{"formula": "Pt(111) (clean surface)", "case": "surface Pt atom (bonded to 9 Pt, and to B of the adsorbate; 0.1 Å above the adsorbate-free surface's top heavy atom; one of 2 alike) beside the adsorbed product of the step BCl3 → BCl2* + Cl*, surface concentration Γ = 0.94 nm⁻²", "xc": "r2SCAN on r2SCAN+rVV10 geometries", "remark": "the program warned about the relaxation's electronic state; the product may have lower forms", "ground-state q_Bader(Pt) [e]": -0.18, "Bader atomic charge q(Pt) in the core-hole final state, hole charge counted [e]": -0.10}